Within r2SCAN+rVV10, clean MgO(100) with adsorbed SiHCl3 (molecularly adsorbed at 0.71 per nm²) (remark: a bond of the surface opens) is found to have a shortest Cl_ads–Mg_surf bond distance of 2.49 angstrom, a shortest Si_ads–O_surf bond distance of 1.66 angstrom, a maximum adsorption-induced Si–Cl bond length change of 0.260 angstrom and a maximum adsorption-induced Si–H bond length change of 0.004 angstrom.